First-principles data

[r2SCAN+rVV10] MgGa2Se2S2 in R-3m, rhombohedral: total magnetic moment per atom = 0.00 μB/atom
[r2SCAN+rVV10] LiFeP in P4/nmm, tetragonal, element: Fe: maximum isomer shift difference Δδ between ⁵⁷Fe sites = 0.00 mm/s, iron-57 quadrupolar splitting (QS) = 0.41 mm/s